r²SCAN run on Mn4FeGe in P-6m2 finished: elastic shear modulus = 63 GPa, E-modulus = 156 GPa
r²SCAN run on V2InN(10-11) slab in P63/mmc finished: surface energy per unit area = 1.59 J m⁻²
GGA-PBEsol run on Sc3Ge7 in Cmmm finished: area-weighted mean surface energy from the Wulff construction = 1.027 J m⁻², percentage area of the main crystallographic form in the equilibrium habit = 32 %, particle flatness (Wulff model) = 1.04, degree of elongation of the equilibrium particle shape = 1.06, sphericity Ψ of the equilibrium particle shape = 0.94, formation energy ΔEf for a 5 nm crystallite = -0.421 eV atom⁻¹
r²SCAN run on TmPt3Si2 in Imma finished: average volume per atom = 16.6 Å^3/atom
r2SCAN+rVV10 run on ErScIn6 in P4/mmm (remark: 4f moments left out) finished: magnetization M = 0.00 μB per atom
r²SCAN run on RbAuTe in Pmma finished: magnetization M = 0.00 μB per atom
HSE run on HgGa4As4S in I-4 finished: calculated Eg^dir = 0.89 eV, bandgap calculated with spin–orbit coupling (SOC) = 0.78 eV
r²SCAN run on Ca3YIn4 in P4/mmm finished: magnetization M = 0.00 μB per atom